K₂Au₂ZrTe₄ (C2) / r2SCAN (remark: doubtful: this method may have relaxed the cell to another structure than the given one) / total energy minus that of the C222 configuration in which 100% of pairs are unlike: 94.14 meV atom⁻¹
Cs₂Cu₂ZrTe₄ (C2) / SG4 (remark: doubtful: it includes the strain energy of another functional's geometry) / total energy minus that of the C222 configuration in which 100% of pairs are unlike: 121.3 meV atom⁻¹
Cs₂Cu₂HfSe₄ (C2) / HSE12s (remark: doubtful: it includes the strain energy of another functional's geometry) / total energy minus that of the C222 configuration in which 100% of pairs are unlike: 134.4 meV atom⁻¹
Cs2Ag2ZrSe4 (C222), C222 order with 50% unlike pairs / r2SCAN / total energy minus that of the C222 configuration in which 100% of pairs are unlike: 36.31 meV atom⁻¹
Rb₂Li₂ZrS₄ (C2) / r²SCANh (remark: doubtful: it includes the strain energy of another functional's geometry) / total energy minus that of the C222 configuration in which 100% of pairs are unlike: 121.8 meV atom⁻¹